Calculated properties

Chevrel-phase Mo6NaSe8, r2SCAN structure | HSE06 + Boltzmann transport with a constant relaxation time (remark: the same calculation in r2SCAN missed its lab check on Hall coefficients for a constant mean free path) | initial slope dρ_H/dB of the ordinary Hall resistivity for B ∥ a at 295 K (negative if electron-like) 24.0 ×10⁻¹⁰ m³/C | low-field ordinary Hall coefficient RH at 295 K for B ∥ c 21.5 ×10⁻¹⁰ m³/C | direction-averaged initial slope dρ_H/dB of the ordinary Hall resistivity at 295 K (negative if electron-like) 23.1 ×10⁻¹⁰ m³/C
TaN (space group P-6m2), free-standing 0.72 nm thick (0001) film, 5 atomic layers, both faces Ta-terminated, with 6.7 O atoms/nm² adsorbed in an ordered layer on the top face, 300 K, current along [1-100] | PBEsol on rescaled r2SCAN geometries (remark: not checked against measurements; a slightly lower magnetic state may exist; for the clean film: functionals differ widely on its moments) | ballistic conductance relative to the clean film along the same crystal direction 0.899
Ag (space group Fm-3m, no. 225), La on Ag's site at the intrinsic stacking fault on (111), relative to its site in the bulk | PBEsol on rescaled r2SCAN geometries (VASP) (remark: not checked against measurements) | segregation energy in a hexagonally stacked layer 1.2 Å from the fault centre -0.045 eV | segregation energy in a cubic-stacked layer 3.6 Å from the fault centre -0.021 eV
normal Si-O bond near the amorphous SiO2/amorphous InGaZnO4 interface (model 2), 2.1 Å into the amorphous SiO2 from interface 1, total charge 0, reaction: Si-O + a free H atom → Si• + H-O | RPBE (remark: one path at one site in one model; an end point may not be fully relaxed; the path dips below its end; not checked against measurements) | energy of the final state relative to the neutral site alone and a free H atom 0.48 eV
gaseous AcOnBu, name: butyl acetate | B2GP-PLYP-D3(BJ)//ωB97X-D3(BJ) (remark: not checked against measurements) | adiabatic ionisation potential (AIP) for forming the rearranged cation 8.92 eV
InGaZnO4 in the amorphous state, O atom (neighbours Ga at 1.87 Å (which has 4 O), Zn at 1.89 Å (4 O), Zn at 1.96 Å (4 O); 2.54 Å from the defect) at an O vacancy (charge 0; the missing O was bonded to 1 In and 3 Zn; nearest metals In at 1.6 Å, Zn at 1.8 Å, Zn at 2.2 Å, Zn at 2.6 Å and In at 3.2 Å) | r2SCAN ΔSCF (remark: not checked against measurements; a learned potential made the glass) | O 1s XPS binding energy shift vs. the mean over O atoms in the defect-free film -0.39 eV
atomic N adsorbed on bare C54-TiSi2(001), coverage 0.64 per nm² | r2SCAN+rVV10 (remark: the thin slab distorts; the surface is metastable, as it has a lower form) | shortest bond length between an N atom of the adsorbate and an Ti atom of the surface 2.28 angstrom | shortest bond length between an N atom of the adsorbate and an Si atom of the surface 1.75 angstrom
monoclinic HfO2 (space group P2_1/c, no. 14), point defect Au_Hf, net spin 1 μB at charge -2 and 0 μB at charge -3 | HISS (remark: it has rearranged away from the named sites) | total mass-weighted distortion ΔQ (-2/-3) 13.16 amu^½ Å | largest shift in atomic position between the relaxed -2 and -3 charge states 0.87 angstrom
gaseous AlH(AsH3), name: (arsine)hydridoaluminium | ωB97X-D3(BJ) (remark: the neutral has a lower form) | ZPVE 0.786 eV | lowest harmonic vibrational wavenumber 31 cm-1 | highest harmonic frequency ω_max 2313 cm-1
gaseous InMe2(SiCl3), name: dimethyl(trichlorosilyl)indium | binary-encounter-Bethe (BEB) theory on Hartree-Fock orbitals with an ωB97M-V threshold (remark: not checked against measurements) | total electron impact ionisation cross-section at 10 eV 0.167 Å² | total electron impact ionisation cross-section at 12 eV 0.744 Å² | total electron impact ionisation cross-section at 15 eV 2.67 Å² | total electron impact ionisation cross-section at 20 eV 7.89 Å² | total electron impact ionisation cross-section at 30 eV 14.8 Å² | total electron impact ionisation cross-section at 50 eV 20.5 Å²
Ru(C2H5)* dissociation to Ru(CH3CH)* + H* at the (10-11) surface of ruthenium | rev-vdW-DF2 | r(C···H) of the scissile bond in the transition structure 1.57 angstrom | modulus of the imaginary harmonic frequency of the transition structure on a rigid slab 932 cm-1 | net atomic Bader charges summed over the adsorbate in the transition state -0.11 e | ZPE correction to Ea,fwd -0.16 eV
bare TiN(100) slab, reaction Ru(EtCp)2 → C14H17Ru* + H* (by C-H scission, on the surface's metal atoms; Ru(EtCp)2 = bis(ethylcyclopentadienyl)ruthenium) at a full inhibitor layer of hexanethiol (bound by HexSH → C6H13S* + ½ H2; 5.6 per nm²), less one molecule per cell,, 1.78 nm² cell, gas at 10 Pa | transition-state theory on rev-vdW-DF2//r2SCAN+rVV10 (remark: not checked against measurements; from a constrained structure, not a true saddle; the final products' energy is unknown; with estimated vibrations) | log10 of net reaction events per site per second at 150 °C, disregarding competing reactions -34.6 | log10 of net reaction events per site per second at 250 °C, disregarding competing reactions -28.2 | log10 of net reaction events per site per second at 350 °C, disregarding competing reactions -23.8